First-principles data

[r2SCAN-D4/SMD//B3LYP-D4] cleavage of the Si–N bond of the silicon nitride cluster model Si(NH₂)(OH)₂-NHSiH₃ by HF in aqueous solution, 3 additional explicit water molecules, 1 M etchant, associative mechanism (remark: this method missed its lab check): ΔG(separated reactants → product complex) at 25 °C = -81.5 kJ mol⁻¹
[PBE0-D3(BJ)/SMD//B3LYP-D4] Si–Sn bond cleavage in SiH₂(OH)-SnH₃ (a cluster model of SiGeSn) by HF in aqueous solution, 3 additional explicit water molecules, 1 M etchant, associative mechanism (remark: this method missed its lab check): ΔG(separated reactants → product complex) at 25 °C = -63.4 kJ mol⁻¹
[ωB97M-V/SMD//B3LYP-D4] aqueous cleavage of the B-O bond of B(OH)2-OSi(OH)3 (a cluster model of borosilicate glass) by water (helped by F⁻), 3 additional explicit water molecules, 1 M etchant, associative mechanism (remark: this method missed its lab check): ΔG(separated reactants → product complex) at 25 °C = 4.0 kJ mol⁻¹
[PBE0-D3(BJ)/SMD//B3LYP-D4] aqueous cleavage of the Si-O bond of Si(OH)2-O in the ring Si(OH)2O(Si(OH)2O)3 (a cluster model of SiO2) by HF2⁻, 3 additional explicit water molecules, 1 M etchant, associative mechanism (remark: this method missed its lab check): ΔG(separated reactants → product complex) at 25 °C = -27.2 kJ mol⁻¹
[PBE0-D3(BJ)/SMD//B3LYP-D4] Mo–O bond cleavage in MoO₂(OH)-OMoO₂OH (a cluster model of MoO₃) by HCl in aqueous solution, pathway with the new ligand coordinating to the metal first, 3 additional explicit waters, preformed etchant complex at 1 mol/L (remark: this method missed its lab check; includes the metal's uptake of water; the metal may hold too few waters; forms with a further bridge, which can be much lower, were left out): ΔG(separated reactants → product complex) at 25 °C = -3.9 kJ mol⁻¹
[PBE0-D3(BJ)/SMD//B3LYP-D4] the aqueous cleavage of the Ti-O bond of Ti(OH)3-OTi(OH)3 (a cluster model of TiO2) by HF with H3O⁺, 3 further explicit waters, etchant at 1 mol/L, its parts already together, a path on which the metal first binds the new group (remark: this method missed its lab check; includes the metal's uptake of water; the metal may hold too few waters; forms with a further bridge, which can be much lower, were left out): ΔG(separated reactants → product complex) at 25 °C = -17.6 kJ mol⁻¹
[PBE0-D3(BJ)/SMD//B3LYP-D4] aqueous cleavage of the Ge-Ge bond of Ge(GeH3)(OH)2-GeH3 (a cluster model of germanium) by HF with acetic acid, associative mechanism, 3 additional explicit waters, preformed etchant complex at 1 mol/L (remark: this method missed its lab check): ΔG(separated reactants → product complex) at 25 °C = 1.4 kJ mol⁻¹
[r2SCAN-D4/SMD//B3LYP-D4] OH⁻ attack on a GeCl(OH)₂-OGeH₃ cluster representing GeO₂ with Ge–O bond rupture in aqueous medium, 3 additional explicit water molecules, 1 M etchant, associative mechanism (remark: this method missed its lab check): ΔG(separated reactants → product complex) at 25 °C = -42.2 kJ mol⁻¹
[DLPNO-CCSD(T)/CBS//B3LYP-D4 plus ωB97M-V/SMD solvation] OH⁻ attack on a Ge(SiH₃)(OH)₂-SiH₃ cluster representing SiGe with Ge–Si bond rupture in aqueous medium, 3 additional explicit water molecules, 1 M etchant, associative mechanism (remark: this method missed its lab check): ΔG(separated reactants → product complex) at 25 °C = -21.3 kJ mol⁻¹
[r2SCAN-D4/SMD//B3LYP-D4] aqueous cleavage of the Si-O bond of Si(OH)2-O in the ring Si(OH)2O(Si(OH)2O)3 (a cluster model of SiO2) by HF, 3 additional explicit water molecules, 1 M etchant, associative mechanism (remark: this method missed its lab check): ΔG(separated reactants → product complex) at 25 °C = -13.8 kJ mol⁻¹
[ωB97M-V/SMD//B3LYP-D4] HfF₃-OSi(OH)₃ + HF₂⁻ reaction in water (Hf–O bond breaking, Hf silicate cluster model), pathway with the entering group first bound to the metal, at 1 M etchant with 3 more explicit waters (remark: this method missed its lab check; includes the metal's uptake of water; the metal may hold too few waters; forms with a further bridge, which can be much lower, were left out): ΔG(separated reactants → product complex) at 25 °C = -144.0 kJ mol⁻¹
[PBE0-D3(BJ)/SMD//B3LYP-D4] splitting of the Ge–Ge bond of the SiGe model cluster Ge(SiH₃)₂(OH)-GeH₃ in water with OH⁻ as the etching species, 3 additional explicit water molecules, 1 M etchant, associative mechanism (remark: this method missed its lab check): ΔG(separated reactants → product complex) at 25 °C = 33.6 kJ mol⁻¹
[ωB97M-V/SMD//B3LYP-D4] aqueous-phase scission of the Si-C linkage by HF₂⁻ in the SiF₃-CH₃ cluster representing an organosilicate low-κ dielectric, 3 additional explicit water molecules, 1 M etchant, associative mechanism (remark: this method missed its lab check): ΔG(separated reactants → product complex) at 25 °C = -95.4 kJ mol⁻¹
[r2SCAN-D4/SMD//B3LYP-D4] HF-promoted aqueous-phase hydrolysis of the Si-O linkage in the Si(OSiH₃)(OH)₂-OSiH₃ cluster representing SiO₂, 3 additional explicit water molecules, 1 M etchant, associative mechanism (remark: this method missed its lab check): ΔG(separated reactants → product complex) at 25 °C = 30.2 kJ mol⁻¹
[ωB97M-V/SMD//B3LYP-D4] the aqueous cleavage of the Si-N bond of Si(NHSiH3)2(OH)-NHSiH3 (a cluster model of silicon nitride) by NH2O⁻, 3 further explicit waters, etchant at 1 mol/L, associative path (remark: this method missed its lab check): ΔG(separated reactants → product complex) at 25 °C = -26.4 kJ mol⁻¹
[ωB97M-V/SMD//B3LYP-D4] aqueous cleavage of the Si-N bond of Si(SiH3)(NH2)2-NHSiH3 (a cluster model of silicon-rich nitride) by H3PO4, 3 additional explicit water molecules, 1 M etchant, associative mechanism (remark: this method missed its lab check): ΔG(separated reactants → product complex) at 25 °C = -30.8 kJ mol⁻¹